First-principles data

[DD-PBE0 on HSE06 geometries] h-boron nitride (P63/mmc), hydrogen–hydrogen complex (H_i–H_i), at the measured lattice, charge -1, spin 1/2, about C2h symmetry (remark: this charge is never the stable one): net spin on all the B atoms = 0.38 electrons, net spin on all the H atoms = 0.41 electrons, net spin on all the N atoms = 0.21 electrons
[r²SCAN on r²SCAN+rVV10 geometries] phosphorus-doped oxide (PSG) with 1 P per 8 Si (Si32P4O74 cell), one Kr atom, at the minimum-energy site of one simulation cell, centre 3.08 Å from the closest atom of the guest-free glass, closest contact Kr···O = 3.18 Å (remark: not checked against measurements; the glass is a bond-switching model): solution energy (from the free gas, negative if bound) = 0.01 eV
[HSE] near-interfacial V_O in an amorphous HfO2/InGaZn4O7 bilayer, both layers amorphous, at a depth of 6.6 Å in amorphous InGaZn4O7 from interface 2, with 1 Ga, 1 In and 2 Zn nearest neighbors (remark: one site in one model; one charge is only metastable; the glass itself may hold the carrier; a lower structure may be missing; this method missed its lab check): transition level above valence band of amorphous HfO2 (+2/0) = 2.59 eV, transition level below conduction band of amorphous HfO2 (+2/0) = 2.96 eV
[CCSD(T)//ωB97X-D3(BJ)] the gas-phase abstraction SiH2I2 + CH3 → SiHI2 + CH4: reaction enthalpy at 298 K = -70.5 kJ/mol
[HSE06 on r²SCAN geometries] AlAs (F-43m), slip by 1/6[11-2] on (111), in the glide set, with 2×10²⁰ free electrons per cm³ (remark: not checked against measurements): unstable stacking fault energy (relaxed only along the normal) = 1353 mJ/m², fault energy after the whole slip (relaxed only along the normal) = 29.3 mJ/m²
[r²SCAN] non-crystalline InGaZnO4 formed by cooling at 3 kelvin per picosecond, Zn atom (bonded to 3 O and 1 H; to 4 O without the defect; 2.04 Å from the defect) at interstitial H (charge -1; as H on metal; nearest metals Ga at 1.6 Å, Zn at 2.0 Å, Ga at 2.7 Å, Ga at 2.8 Å and Zn at 3.0 Å) (remark: not checked against measurements; a learned potential made the glass; usually not the lowest form at this charge; without the cell's charged background, about 0.2 eV higher per unit of positive charge; with the core hole its sign may differ): initial-state Zn 1s binding-energy shift (relative to its element's mean in the defect-free film) = 0.53 eV, initial-state Zn 1s binding-energy shift (relative to the same atom without the defect) = 0.17 eV
[HSE] a Si dangling bond (backed by three Si) near the interface of HfO2/SiO2 on Si(001) (model 2), 0.6 Å into the Si from interface 4, the lower (001) face of Si against SiO2 (remark: one site in one model; this method missed its lab check): isotropic Si-29 hyperfine coupling of the atom with the most spin (charge state 0) = -281.6 MHz
[r²SCAN+rVV10] single K atom on free-standing monolayer 1H-WS2 with one S of the top layer substituted by O, adsorption from the upper side, relaxed (remark: the spin state depends on the k-mesh): Hirshfeld moment of K = 0.00 μB, net spin moment = 1 μB
[ωB97M-V//r²SCAN+rVV10] methylated a-SiO2 representing SiOCH, with surface densities of 2.8 nm⁻² for Si-CH3 and 1.4 nm⁻² for OH, reaction [C4H10O3Si]H* + Ru(EtCp)2 → [C4H10O3Si]Ru(EtCp)* + EtCpH (Ru(EtCp)2 = bis(ethylcyclopentadienyl)ruthenium) at a full inhibitor layer of butyltrihydroxysilane (bound by Si(nBu)(OH)3 → SiC4H11O3* + H*; 2.8 per nm²), less one molecule per cell,, 1.45 nm² supercell (remark: not checked against measurements; one patch of a glass that a learned potential made; the separated products may be too high; the slab may have a lower form): reaction energy (from the separated reactants to the separated products) = 1.67 eV
[optB86b-vdW on r²SCAN geometries] dititanium nitride (P42/mnm), substitutional cobalt impurity at the titanium site (Co_Ti): magnetic moment of Co = 0.0 μB
[r²SCAN ΔSCF on HSE06 geometries] amorphous Al2O3 on amorphous In3GaZn2O8, In atom (bonded to 3 O at 2.11 to 2.21 Å and 1 Ga at 2.71 Å; 1.6 Å from the defect's centre; 1.0 Å into the amorphous In3GaZn2O8 from the interface) at an O vacancy (charge 0; 0.1 Å into the amorphous In3GaZn2O8 from the interface) in a stack (remark: atoms' shifts narrowly missed their lab check; one small model of the interface; not converged with the cell's size): core-level In 3d binding-energy shift (relative to the mean line inside the amorphous In3GaZn2O8 without the defect) = 0.20 eV
[rev-vdW-DF2] cyclo[C(CH3)CH2CH2CHCH](ads) on Al3Sc(111), Al/Sc-terminated: shortest bond from adsorbate C to surface Sc = 2.44 Å, shortest bond from adsorbate C to surface Al = 2.23 Å, longest C-C bond length within the adsorbate = 1.56 Å
[PBEsol on r²SCAN+rVV10 geometries] freestanding (001)-oriented monoclinic HfO2 (P21/c) thin film with a thickness of 2 cation layers, clean slab with optimized in-plane lattice vectors, areas as cleaved (remark: not checked against measurements; the film left that phase as it relaxed, and what it became depends on the search): excess energy per surface area (mean of both faces, relative to the crystal) = 0.849 J/m², energy relative to the bulk monoclinic (P21/c) phase = 698.9 meV per cation, magnitude of the difference between its faces' vacuum levels = 0.00 eV
[RPBE ΔSCF on r²SCAN+rVV10 geometries] adsorbate-free Mo (110) facet, surface Mo atom (bonded to H and 10 Mo, and to P of the adsorbate; level with the adsorbate-free surface's top heavy atom; one of 3 alike) beside reacted PH3 (split into P (on Mo) and 3 × H (on Mo)), adsorbed at an areal density of 0.89/nm² (remark: its lab check passed, but had no case like this; other products may be lower): core-level Mo 3d5/2 binding energy (from the Fermi level, calibrated to one measured line) = 227.82 eV, core-level Mo 3d5/2 binding-energy shift (relative to the substrate's own line) = -0.07 eV
[DD-r²SCAN] alpha-alumina, substitutional hafnium impurity at the aluminum site (Hf_Al), lowest-energy configuration for each charge state (remark: not checked against measurements): transition level above valence band (0/-1) = 8.95 eV, pressure coefficient of the transition level's height above the valence band (0/-1) = 34 meV/GPa, pressure coefficient of the transition level's depth below the conduction band (0/-1) = 16 meV/GPa
[HSE06-D3(BJ)//r²SCAN+rVV10 with a ωB97M-V cluster correction] Si(100)-(2×1), with one H on each dimer atom, etch step (*Si)2(*SiH)SiH + HCl(g) → (*Si)2SiHCl + *SiH2 (HCl breaking the Si-Si dimer bond; biaxially strained by +2%), 1.23 nm² cell (remark: r2SCAN+rVV10 missed its lab check on barriers): activation barrier (from the adsorbed state) = 1.52 eV, transition-state energy (relative to the separated reactants) = 1.38 eV, reverse barrier = 2.44 eV, overall barrier (largest rise from any state to a later one) = 1.52 eV
[r²SCAN+rVV10//rev-vdW-DF2] ScSi (Cmcm), (201) surface, axes: 4.0 × 9.9 × 3.7 Å (remark: not checked against measurements): surface energy = 1.88 J/m²
[r²SCAN+rVV10] bare TiN(100) surface, RuO4 adsorbed on a full inhibitor layer of benzotriazole (bound by benzotriazole → C6H4N3* + ½ H2; 5.0 per nm²), less one molecule per cell,, 1.78 nm² supercell (remark: not checked against measurements; it binds more strongly between the inhibitors; the adsorbed precursor is ionized, so this holds only at about one per cell): molecular adsorption energy (negative if bound) = -0.69 eV
[RPBE + a Boltzmann size-effect model] In1 Ru1 Sc2 (P4/mmm), single-crystalline, specularity parameter p = 0, average over crystal orientations (remark: not checked against measurements; its bulk resistivity comes from a calculation that missed its lab check): square-wire resistivity at 295 K (5 nm wide) = 59.4 μΩ cm, square-wire resistivity at 295 K (10 nm wide) = 37.1 μΩ cm, square-wire resistivity at 295 K (20 nm wide) = 26.0 μΩ cm, square-wire resistivity at 295 K (50 nm wide) = 19.5 μΩ cm
[PBE0-D3(BJ)] gas-phase reaction S(NEtMe)2 → SH(NEtMe) + MeN=CHMe: magnitude of the transition state's imaginary frequency = 506 cm-1, C-H distance in the transition state (breaking bond) = 2.444 Å, S-N distance in the transition state (breaking bond) = 1.690 Å, S-H distance in the transition state (forming bond) = 1.343 Å
[LC-ωPBE-D3(BJ)/SMD//B3LYP-D4 with no outer waters] the aqueous equilibrium [AuCl3(H2O)] + Cl⁻ ⇌ [AuCl4]⁻ + H2O (remark: the same calculation in ωB97M-V/SMD missed its lab check; the method's mean absolute error on like measurements is 8.8 log units): log10 of the binding constant at 25 °C = 16.6
[RPBE//rev-vdW-DF2] reaction Ru(cymene)(tmm)* → Ru(cyclo[C(C(CH3)2)CHCHC(CH3)CHCH])(tmm)* + H* on Ru(0001) precovered with 5.0 H per nm², 1.59 nm² cell, cymene: p-cymene, tmm: trimethylenemethane (remark: the search may have missed a lower arrangement of the layer): energy of the transition state less that on the clean surface, both relative to the gas = 0.16 eV
[ωB97X-D3(BJ)] gaseous RuMe(CO)2, name: dicarbonyl(methyl)ruthenium: lowest Hirshfeld spin population on one carbonyl ligand = -0.01, highest Hirshfeld spin population on one carbonyl ligand = 0.01
[RPBE//r²SCAN+rVV10] F-covered monoclinic ZrO2(-111), 18.0 F atoms/nm², reaction Zr* + 4 F* + 2 SiH4(g) → Zr vacancy + ZrH2F2(g) + 2 SiH3F(g) at a top Zr atom (originally bonded to already come out onto the surface, 6.4 Å from its site, and has 6 F), 1.33 nm² cell of a rebuilt version of the surface (remark: r2SCAN+rVV10 missed its lab check on which materials etch; the surface has many rebuilt forms, and lower ones may exist; the surface is metastable, as it has a lower form): overall reaction energy per atom removed = 3.30 eV
[rev-vdW-DF2 with HSE06 band edges] wurtzite cadmium sulfide, nickel interstitial (Ni_i), each chemical potential set to the energy per atom of the pure element (remark: a lower state may be missing; not checked against measurements): formation energy with Fermi level in mid gap = 1.40 eV, most stable charge with Fermi level in mid gap = 1 e
[a collision-limit estimate on PBE0-D3(BJ)] gas-phase reaction InMe2(vinyl) → InMe2 + vinyl (remark: not checked against measurements): log10 of an upper bound on the high-pressure rate constant in s⁻¹ (200 °C) = -13.0, log10 of an upper bound on the high-pressure rate constant in s⁻¹ (300 °C) = -7.4, log10 of an upper bound on the high-pressure rate constant in s⁻¹ (400 °C) = -3.5
[ωB97M-V//ωB97X-D3(BJ)] MoOI2 + O channel of gas-phase MoO2I2 dissociation (remark: not checked against measurements; unsure, as CCSD(T) disagrees): bond dissociation energy at 0 K = 5.67 eV
[ωB97X-D3(BJ)] gaseous RuOCl4⁺, doublet, rearranged, cation of: tetrachlorooxoruthenium: Ru-O distance = 1.602 Å, shortest Ru-Cl distance = 2.165 Å
[HSE] cubic yttrium oxide, substitutional tin impurity at the yttrium site (Sn_Y), lowest-energy configuration for each charge state (remark: not checked against measurements): change in formation energy at a hydrostatic volume change of -1.5% (charge -1, Fermi level at the valence band top) = 108 meV, change in formation energy at a hydrostatic volume change of +1.5% (charge -1, Fermi level at the valence band top) = -112 meV, change in formation energy at -2% biaxial strain in the (001) plane in the most favourable orientation (charge -1, Fermi level at the valence band top) = 93 meV, change in formation energy at +2% biaxial strain in the (001) plane in the most favourable orientation (charge -1, Fermi level at the valence band top) = -238 meV, change in formation energy at -1% strain under uniaxial stress along [110] in the most favourable orientation (charge -1, Fermi level at the valence band top) = 19 meV, change in formation energy at +1% strain under uniaxial stress along [110] in the most favourable orientation (charge -1, Fermi level at the valence band top) = -45 meV
[GGA-PBEsol] zinc blende GaN with Ca on 33.3% of the cation sites and Ta on 16.7% of the cation sites, stress-free, one quasi-random Ga24Ca16Ta8N48 cell (remark: not checked against measurements): energy relative to the wurtzite phase = 46.6 meV per formula unit
[ωB97M-V//PBE0-D3(BJ)] the gas-phase reaction Al(Me-amd)Cl2 → Al(Me-amd)Cl + Cl, Me-amd: N,N'-dimethylacetamidinate (remark: not checked against measurements): reaction enthalpy at 298 K = 531.1 kJ/mol
[r²SCAN+rVV10] bare bixbyite In2O3(111) surface, top In atom (originally bonded to 5 O) carrying 1 tfac (the surface has 1 H on its O atoms; tfac = trifluoroacetylacetonate), 1.78 nm² surface cell (remark: a state may be metastable): Bader charge of the In atom = 1.97 e, total Bader charge of the ligands = -0.78 e, outward displacement of the In atom = 0.06 Å, length of the In atom's shortest bond to the surface = 2.12 Å, number of the In atom's remaining bonds to the surface = 5